LAK on r2SCAN geometries run on amorphous InGaZnO4 of low density (5.53 g/cm³), Zn atom (bonded to 4 O; 3.11 Å from the defect) at an O vacancy (charge 0; the missing O was bonded to 1 In, 1 Ga and 1 Zn; nearest metals Ga at 1.6 Å, In at 1.8 Å, Zn at 1.9 Å, Zn at 3.1 Å and Zn at 3.1 Å) (remark: such values missed their lab check; a learned potential made the glass; includes a lasting rearrangement of the glass) finished: nuclear quadrupole coupling constant C_Q of ⁶⁷Zn = -17.4 MHz
r2SCAN run on B31 NiSi, scandium substituting for nickel (remark: not checked against measurements) finished: lowest principal value of the force dipole tensor (positive when it dilates the crystal) = 14.5 eV, median of the three elastic dipole tensor eigenvalues (positive when the crystal tends to expand) = 15.4 eV, elastic dipole tensor, max. principal value (> 0 for expansion) = 16.9 eV
HSE06 run on Si dangling bond backed by three Si atoms near the interface of SiO₂ on Si₀.₇₅Ge₀.₂₅(001) under strain to Si, 0.8 Å into the Si0.75Ge0.25 from interface 2, total charge 0, reaction: Si• + H2 → Si-H + H (remark: one path at one site in one model; the released atom ends up bonded, not free; an end point may not be fully relaxed; the path dips below its end; this method missed its lab check) finished: relative energy of the final state (zero: separated neutral dangling bond and H₂ gas molecule) = 0.53 eV
r2SCAN run on Ru at the Σ13 symmetric tilt grain boundary of fcc Cu with boundary plane (431) and tilt axis [1̄11], substituting for Cu 2.4 Å from the boundary plane, one solute atom per 0.98 nm² (remark: this method missed its lab check) finished: E_seg relative to a substitutional site in bulk Cu (negative if bound) = -0.02 eV
TASK run on near-interfacial V_O in an amorphous HfO₂/InGaZnO₄ bilayer, both layers amorphous, 0.9 Å into the amorphous InGaZnO4 from interface 2, at a site bonded to 2 Ga + 1 Hf (remark: one site in one model; shallow levels aren't counted; a nearby site is lower; a lower state of another sort isn't counted; a lower structure may be missing) finished: stable charge state q for any E_F in the a-InGaZnO₄ gap = 2 e
transition-state theory on RPBE//r2SCAN+rVV10 run on otherwise adsorbate-free Si(001)-(2×1), reaction GaCl2* → GaCl* + Cl* (decomposition of an adsorbed fragment; the group's Cl moves to a surface Si atom that is three or more bonds from its site, and its Ga atom bonds to a surface Si atom that is two bonds from its site) at the two atoms of one dimer (Si-GaCl2 and Si-Cl), 2.36 nm² cell (remark: r2SCAN+rVV10 missed its lab check on barriers; a lower path may exist; a state with two lone dangling bonds may have a lower, spin-polarized form; the reference surface isn't in its lowest form) finished: log₁₀ of the first-order rate constant for crossing the barrier from an intermediate, in s⁻¹, at 400 °C = 12.1, log₁₀ of the first-order rate constant for crossing the barrier from an intermediate, in s⁻¹, at 600 °C = 12.2, log₁₀ of the first-order rate constant for crossing the barrier from an intermediate, in s⁻¹, at 800 °C = 12.2, log₁₀ of the first-order rate constant for crossing the barrier from an intermediate, in s⁻¹, at 1000 °C = 12.3
optB88-vdW//r2SCAN+rVV10 run on amorphous TiO2 with 4.1 OH per nm², reaction O-H* + Hf(MeCp)2Me2 → O-Hf(MeCp)Me2* + MeCpH (Hf(MeCp)2Me2 = dimethylbis(methylcyclopentadienyl)hafnium), 1.46 nm² cell (remark: r2SCAN+rVV10 missed its lab check on barriers; one patch of a glass that a learned potential made) finished: E_TS − E_IS, with the adsorbed state as initial state (IS) = 1.07 eV, apparent barrier (transition state vs. separated reactants) = -0.36 eV
ωB97M-V/C-PCM//B3LYP-D4 run on Ge–O scission in GeH₃-OH by HCl(aq), 3 further explicit waters, etchant at 1 mol/L, its parts already together, associative path (remark: this method missed its lab check) finished: complexation free energy at 25 °C (reactant complex minus separated reactants) = 6.1 kJ mol⁻¹, free energy of activation from the separated reactants to the first transition state at 25 °C (Ge–Cl bond formation with 2 hydrogen transfers) = 22.7 kJ mol⁻¹, Gibbs free energy of the intermediate (adduct) relative to the separated reactants at 25 °C = -10.3 kJ mol⁻¹, ΔG of the product complex vs. separated reactants (25 °C) = -13.6 kJ mol⁻¹